Computed values

| formula | symmetry | method | electron effective mass m* [m₀] |
|---|---|---|---|
| U2H2BrCl3 | P3m1 | r2SCAN+rVV10 | 14.00 |
| sodium lithium scandium sulfide (NaLi2Sc3S6) | C2/m, monoclinic | r2SCAN meta-GGA | 0.67 |
| La7ScAl8O24 | Pm-3m | r2SCAN meta-GGA | 1.90 |
| C11H13N3O9Zn | P-1, triclinic | r2SCAN+rVV10 | 8.00 |
| rubidium bismuth tin sulfide (Rb3Bi3SnS8) | R-3m, rhombohedral | r2SCAN+rVV10 | 0.54 |
| Pb4Eu3BiO14 | R-3m | r2SCAN meta-GGA | 5.40 |
| barium indium antimonide (Ba5In2Sb6) | Pbam, orthorhombic | r2SCAN+rVV10 | 0.33 |
| silver indium tin sulfide (Ag3In3SnS8) | R-3m, rhombohedral | r2SCAN meta-GGA | 0.40 |